When Li1 Mg1 Pt4 in No. 174 ((0001)-plane biaxial strain: +1.2%) is calculated with PBEsol, the lattice strain Δd/d0 of the (0001) planes is -0.886 %.